When the (100) surface of In5P3Bi2 [I-4m2] (6.6 Å film) is calculated with MACE-MPA-0 (machine-learned potential), the surface energy γ is 0.4 J/m2.
When a neutral silicon-site vacancy in tetragonal WSi2 [I4/mmm] (27-atom cell) is calculated with PBEsol, the mean outward relaxation of the nearest neighbours around the defect is -0.014 Å and the greatest distance moved by any host atom is 0.134 Å.
We ran PBE on a neutral N vacancy (site 2 of 4) in GeSi2N4 [P21/m] (28-atom cell, from the pure elements) (remark: doubtful: it includes the strain energy of another functional's geometry) and found that its formation energy E_f is 5.1 eV.
When Hf8AlGe3 [P422] is calculated with PBEsol (remark: doubtful), the enthalpy of mixing ΔH_mix from the I4/mcm end members Hf2Ge and Hf2Al is -11.78 meV per atom.
We ran r2SCAN+D3(BJ) on a neutral silicon-site vacancy (site 2 of 5) in GeSi5N8 [Pm] (28-atom cell) and found that its total spin magnetic moment of the cell is 4 Bohr magnetons and its largest on-site spin moment is 0.740 Bohr magnetons.
We ran PBEsol on Hf2ZrW2N5 [Imm2] and found that its cell volume per atom is 11 A^3/atom.
When a neutral P-on-As antisite in Ga2AlPAs2 [Imm2] (30-atom cell, from the pure elements) is calculated with AM05 (remark: doubtful: it includes the strain energy of another functional's geometry), the formation energy E_f is -0.2 eV.
We ran rVV10 on WCr2P3 [P-6m2] and found that its electronic density of states near the Fermi level (within about 0.4 eV) is 0.544 states/eV per atom.
When Sn2Si4C3Ge3 [Cm] is calculated with PBEsol, the cell volume per atom is 17 A^3/atom.
When the (100) surface of HfTiO4 [I-4m2] (5.9 Å film) is calculated with MACE-MPA-0 (machine-learned potential), the surface energy γ is 0.8 J/m2.
When the (010) surface of Fe2CoNi [Cm] (6.3 Å film) is calculated with LDA (remark: doubtful: it includes the strain energy of another functional's geometry), the surface energy γ is 3.2 J/m2.
We ran PBEsol on the (11-20) surface of Zn4SSe2Te [P3m1] (10.0 Å film) and found that its VBM depth below vacuum is 5.4 eV.
When the (010) surface of AuCuSb [Pmm2] (10.5 Å film) is calculated with PBEsol, the workfunction is 4.6 eV.
We ran PBEsol on a neutral As vacancy in BaMn2As2 [I4/mmm] (25-atom cell) and found that its mean outward relaxation of the nearest neighbours around the defect is -0.185 Å and its greatest distance moved by any host atom is 0.190 Å.
When the (001) surface of AgAl3 [C2/m] (9.6 Å film) is calculated with LDA, the workfunction is 4.3 eV.
We ran r2SCAN+rVV10 on the (11-20) surface of RbPb2AsBr2 [P-6m2] (6.4 Å film) and found that its VBM depth below vacuum is 4.6 eV.
We ran r2SCAN+SOC on Ag3Cu3AlSn [Pm] and found that its electronic density of states near the Fermi level (within about 0.4 eV) is 0.269 states/eV per atom.
When the (001) surface of B1 NaBr (15.1 Å film) is calculated with PET-OMat-S (machine-learned potential), the surface energy γ is 0.1 J/m2. Experimentally, the (001) surface of NaBr (Fm-3m) has a surface energy of 0.178 J/m² ((001) face, extrapolated to 0 K, cleavage or contact angle).
We ran PBEsol on CaMg14Mn [Amm2] and found that its electronic density of states near the Fermi level (within about 0.4 eV) is 0.522 states/eV per atom, its spin polarization near the Fermi level is -17.22 % and its largest on-site spin moment is 3.715 Bohr magnetons.
We ran LDA on the (0001) surface of corundum-type In2O3 (9.7 Å film) and found that its EA is 5.6 eV. In experiments on In2O3 (Ia-3), the electron affinity is 4.3 eV.
We ran HSE06+D3(BJ) on chalcopyrite BeSnAs2 and found that its calculated minimum direct band gap is 1.568 eV.
We ran r2SCAN+rVV10 on the (11-20) surface of SnCSi6 [R3m] (7.5 Å film) and found that its calculated band-gap energy is 0.0 eV.
When a sheet of GeTe is calculated with LAK, the VBM depth below vacuum is 3.8 eV.
When Tl2InGaSe4 [I-42m] is calculated with MACE-MPA-0 (machine-learned potential), the ΔE_f is -0.6 eV/atom.